Compound & Symmetry & Case & Functional & Remark & ¹⁷⁷Hf Fermi contact hyperfine interaction [MHz] & ¹⁷⁷Hf anisotropic hyperfine parameter b (A∥ = a + 2b) [MHz] \\
\hline
HfO2 & Pca21 & vacancy of O next to a vacancy of O, charge -1, spin 1/2, on the O site with 4 Hf at a mean 2.18 Å and the O site with 4 Hf at a mean 2.18 Å, about C1 symmetry, nucleus: Hf with 6 O at 2.03 to 2.20 Å, 3.32 Å from the atom with the most spin & HSE06 & hardly checked against measurements for such a metal; this charge is never the stable one; the electron may be partly the host's own; the orbital term is left out, and may be large; the isotropic part lacks core polarization & 17.6 & 1.99 \\